With mBEEF, we obtain for Sr2Ir4InGe3 (space group P-4m2, tetragonal) a DOS within ~0.2 eV of EF of 0.432 states/eV per atom.
With r2SCAN, we obtain for In2Al4As3P3 (space group P3m1, trigonal) a calculated minimum vertical band gap of 1.554 eV.
With WC, we obtain for Ni2Pt (space group P-3m1, trigonal) a total magnetic moment per atom of 0.52 μB per atom.
With r2SCAN, we obtain for PtAg3 (space group Pm-3m) a DOS within ~0.2 eV of EF of 0.254 states/eV per atom, a Fermi velocity averaged over the Fermi surface of 9.449 10⁵ m/s, an isotropic shear modulus μ (Hill approximation) of 38.73 GPa, a Hill-averaged Young's modulus of 106.1 GPa, a relative total energy (I4/mmm phase taken as zero) of -5.84 meV atom⁻¹ and a Voigt-Reuss-Hill Poisson ratio ν_VRH of 0.370.
Calculations on In3AlN3As (space group Pm, monoclinic) (+2.4% biaxial strain in the (100) plane, other dimensions held) with PET-OMat-S+D3(BJ) (machine-learned potential) yield an energy relative to the unstrained structure of 14.20 meV atom⁻¹ and an average in-plane stress (tensile positive) of 5.338 GPa.
With SevenNet-0 (machine-learned potential), we obtain for La2Pd4Al3Si (space group P-4m2, tetragonal) an isotropic shear modulus μ (Hill approximation) of 14.88 GPa, a Hill-averaged Young's modulus of 42.48 GPa, a second-order elastic constant C11 of 120.9 GPa, a second-order elastic constant C12 of 72.71 GPa, a second-order elastic constant C13 of 91.84 GPa and a second-order elastic constant C33 of 124.1 GPa.
Calculations on Sr2PbB3P3O15 (space group C2) (+3% uniaxial strain along [100]) with LDA yield a calculated bandgap of 4.65 eV.
Calculations on C10H2I2O2S2 (space group P2_1/c, monoclinic) (at 1.5 GPa) with rVV10 yield a lowest optical-branch frequency at the BZ center (negative for an imaginary mode) of 12.88 cm^-1.